Computed values

Zn₄Ca₃ (C2/m), zinc-site lithium (8-fold site), substituted fraction x = 1/20 | HSE06 | density of states within about 0.4 eV of the Fermi energy 0.569 states/eV per atom
Ti₅NbO₁₂ (C2/m), neutral hydrogen interstitial, 36 atoms/cell | PBEsol | density of states within about 0.4 eV of the Fermi energy 0.477 states/eV per atom
InNi₈Sc₃ (P3m1), scandium-site lutetium (next to 1 In, 12 Ni and 3 Sc), Lu doping level: 11.1% | PBEsol | density of states within about 0.4 eV of the Fermi energy 0.839 states/eV per atom
ZrHf₂C₂ (R3̄m), carbon-site nitrogen, substituted fraction x = 1/14 | r²SCAN-L | density of states within about 0.4 eV of the Fermi energy 0.485 states/eV per atom
Re3P4 (P-1), Fe substituting for Re (11-fold site), 1 in 15 | r2SCAN | density of states within about 0.4 eV of the Fermi energy 0.399 states/eV per atom
312 MAX phase Zr₃C₂Sn, zirconium-site molybdenum (3-fold site), substituted fraction x = 1/18 | r²SCAN+SOC | density of states within about 0.4 eV of the Fermi energy 0.329 states/eV per atom
Y5Ge3 (Fmmm) | HSE06 | density of states within about 0.4 eV of the Fermi energy 0.723 states/eV per atom
MoV (Fd3̄m), neutral missing vanadium atom, 32 atoms/cell | HISS | density of states within about 0.4 eV of the Fermi energy 0.678 states/eV per atom
cubic Laves phase Ir₂Pu, plutonium-site scandium, substituted fraction x = 1/8 | HSE06 | density of states within about 0.4 eV of the Fermi energy 0.581 states/eV per atom | spin polarization near the Fermi level 27.17 % | net magnetic moment of the simulation cell (spin only) 34.79 μB | largest single-site spin moment (m_max) 4.851 μB
alpha-SnO (P4/nmm), Cd substituting for Sn, 1 in 16 | LDA | density of states within about 0.4 eV of the Fermi energy 0.063 states/eV per atom
Hf8PtAu15Al8 (F-43m) | LDA (remark: doubtful) | density of states within about 0.4 eV of the Fermi energy 0.273 states/eV per atom
CuZrGe (I4/mmm), germanium-site indium, substituted fraction x = 1/10 | N12 | density of states within about 0.4 eV of the Fermi energy 0.391 states/eV per atom